DFT results

At the DFT (LDA) level, Pb2CGe (space group R3m) shows a density of states within about 0.4 eV of the Fermi energy of 0.296 states/eV per atom.
According to optB88-vdW, Fe7Co4Ni3 (space group P4/mmm) has a density of states within about 0.4 eV of the Fermi energy of 1.109 states/eV per atom, a spin polarization around the Fermi energy of -68.47 % and a maximum spin magnetic moment on a single atom of 2.653 Bohr magnetons.
According to PBE+D3(BJ), WReS3Se (space group P3m1) has a density of states within about 0.4 eV of the Fermi energy of 0.368 states/eV per atom.
According to DFT-PBEsol, a neutral Mo-on-Nb antisite in Ti2NbMoN4 (space group P-3m1) (32-atom cell) has a density of states within about 0.4 eV of the Fermi energy of 0.560 states/eV per atom.
According to DFT-PBEsol, the Nb_{Hf}^× defect in HfNb3N4 (space group Imm2) (supercell size: 32 atoms) has a density of states within about 0.4 eV of the Fermi energy of 0.290 states/eV per atom.
According to rSCAN, the Ga_{Si} defect (site 2 of 4) in Si6C5Ge (space group Pmm2) (16.7% Ga doping) has a density of states within about 0.4 eV of the Fermi energy of 0.200 states/eV per atom.
At the PBE+SOC level, Nb substituting for W in TaWMo (space group I4mm) (20% Nb) shows a density of states within about 0.4 eV of the Fermi energy of 0.514 states/eV per atom.
According to DFT-PBEsol, the V_{Se}^× defect (next to 2 Ga and 4 In) in InGaSe2 (space group P4/mmm) (supercell size: 32 atoms) has a density of states within about 0.4 eV of the Fermi energy of 0.330 states/eV per atom.
According to SCAN, a neutral Nb-on-Si antisite (site 2 of 2) in NbTaTi2Si4 (space group Pmmm) (32-atom cell) has a density of states within about 0.4 eV of the Fermi energy of 0.527 states/eV per atom.
At the DFT-PBEsol level, the V_{Mo}^× defect in MoN (molybdenum mononitride) (space group P3m1) (supercell size: 36 atoms) shows a density of states within about 0.4 eV of the Fermi energy of 0.452 states/eV per atom.
At the DFT-r2SCAN level, the V_{B}^× defect in LuNi2B2C (lutetium nickel borocarbide) (space group I4/mmm) (supercell size: 30 atoms) shows a density of states within about 0.4 eV of the Fermi energy of 0.271 states/eV per atom.
According to DFT-PBE, Ta2NbN3 (space group Amm2) has a density of states within about 0.4 eV of the Fermi energy of 0.080 states/eV per atom.